{"formula": "BMe3 adsorbed on bare α-Al2O3(0001)", "case": "intact molecule, surface coverage 0.73 nm^-2", "xc": "RPBE-D3//r2SCAN+rVV10", "remark": "not checked against measurements", "adsorption energy E_ads (negative = exothermic) [eV]": -0.75}
{"formula": "ZnMe2 adsorbed on bare bixbyite In2O3(111)", "case": "coverage 0.56 per nm², intact", "xc": "r2SCAN+rVV10", "remark": "not checked against measurements; at best metastable, as a reacted form is lower in r2SCAN+rVV10", "adsorption energy E_ads (negative = exothermic) [eV]": -1.16}
{"formula": "RhH(PF3)4 adsorbed on Rh(111)", "xc": "RPBE//rev-vdW-DF2", "remark": "the same calculation in rev-vdW-DF2 missed its lab check; an adsorbed state has a lower form, perhaps behind a barrier", "E_ads (negative if bound) [eV]": 1.43, "formation energy (reference phases: Rh(s), HF(g), PH3(g), H2(g)) [eV]": -4.17}
{"formula": "RuO4 adsorbed on TiN(111), with a full layer of O in the places of the next N", "case": "coverage 1.08 per nm², intact", "xc": "vdW-DF2", "remark": "not checked against measurements; an idealized termination; a bond of the surface opens", "adsorption energy E_ads (negative = exothermic) [eV]": -4.31}
{"formula": "adsorbed SiH2F2 on Mo(111)", "xc": "RPBE//rev-vdW-DF2", "remark": "the same calculation in rev-vdW-DF2 missed its lab check; some starts fell apart, so it may be short-lived", "E_ads (negative if bound) [eV]": -0.85, "formation energy relative to HF(g), SiH4(g) and H2(g) [eV]": -3.07}
{"formula": "Cr(CO)6 on clean Ru(0001)", "case": "intact molecule, surface coverage 0.99 nm^-2", "xc": "r2SCAN+rVV10", "remark": "this method missed its lab check; at best metastable, as a reacted form is lower in r2SCAN+rVV10", "adsorption energy E_ads (negative = exothermic) [eV]": -3.48}
{"formula": "atomic F adsorbed on Si-terminated ZrSi2(021) (axes c < a < b)", "xc": "r2SCAN+rVV10//rev-vdW-DF2", "remark": "the same calculation in rev-vdW-DF2 missed its lab check", "E_ads (negative if bound) [eV]": -5.29, "energy of formation from HF(g) and H2(g) [eV]": -1.62}
{"formula": "HfCp(NMe2)3 adsorbed on Si(100)-(2×1), with one Cl on each dimer atom", "case": "coverage 0.85 per nm², intact", "xc": "RPBE-D3//r2SCAN+rVV10", "remark": "not checked against measurements; the gap nearly closes, so it's sensitive to the cell and method", "adsorption energy E_ads (negative = exothermic) [eV]": -0.57}
{"formula": "NH3 adsorbed on bare Si0.5Ge0.5(100), with buckled dimers (p(2×2))", "case": "coverage 0.82 per nm², intact", "xc": "rev-vdW-DF2//r2SCAN+rVV10", "remark": "the same calculation in r2SCAN+rVV10 missed its lab check; one random arrangement of the alloy", "adsorption energy E_ads (negative = exothermic) [eV]": -1.35}
{"formula": "amorphous SiO2 with 4.1 F per nm², with adsorbed HCl", "case": "intact molecule, surface coverage 0.69 nm^-2", "xc": "CCSD(T)-corrected RPA+rSE//r2SCAN+rVV10", "remark": "not checked against measurements; one small patch, and a learned potential made the glass; the surface is metastable, as it has a lower form", "adsorption energy E_ads (negative = exothermic) [eV]": -0.24}
{"formula": "AlEt3 adsorbed on amorphous Si3N4 with 4.3 NH2 and 4.3 NH per nm²", "case": "coverage 0.86 per nm², intact", "xc": "r2SCAN+rVV10", "remark": "not checked against measurements; one small patch, and a learned potential made the glass; counts from the monomer, though the vapour can be largely dimers; the surface is metastable, as it has a lower form", "adsorption energy E_ads (negative = exothermic) [eV]": -1.79}
{"formula": "H2O adsorbed on GaN(0001), with three F for every four top Ga atoms", "case": "coverage 0.95 per nm², intact", "xc": "HSE06-D3//r2SCAN+rVV10", "remark": "not checked against measurements; the slab has an unscreened polarization field; a bond of the surface opens", "adsorption energy E_ads (negative = exothermic) [eV]": -1.90}
{"formula": "RuCp2 adsorbed on Al-terminated RuAl(100) precovered with 14.9 Al per nm²", "case": "A = 1.61 nm²", "xc": "RPBE//rev-vdW-DF2", "remark": "the same calculation in rev-vdW-DF2 missed its lab check on clean surfaces; the layer is metastable", "E_ads (negative if bound) [eV]": 0.43}
{"formula": "H2O adsorbed on diamond(100)-(2×1), with one H on each dimer atom", "case": "coverage 0.99 per nm², intact", "xc": "RPA+rSE@PBEsol//r2SCAN+rVV10", "remark": "not checked against measurements", "adsorption energy E_ads (negative = exothermic) [eV]": -0.13}
{"formula": "SiH2(NEt2)2 adsorbed on fluorinated monoclinic HfO2(-111), with 18.3 F per nm²", "case": "intact molecule, surface coverage 0.57 nm^-2", "xc": "ωB97M-V//r2SCAN+rVV10", "remark": "not checked against measurements; the surface is metastable, as it has a lower form; a bond of the surface opens", "adsorption energy E_ads (negative = exothermic) [eV]": -1.33}
{"formula": "F* on Co(0001) with 1 ML H* in fcc hollows", "case": "adsorbate loading of 1.19 per nm²", "xc": "rev-vdW-DF2", "remark": "not checked against measurements; at best metastable, as a reacted form is lower in r2SCAN+rVV10", "adsorption energy E_ads (negative = exothermic) [eV]": -3.21, "adsorption energy E_ads, with ½ E(F2) as the adsorbate reference [eV]": -2.03}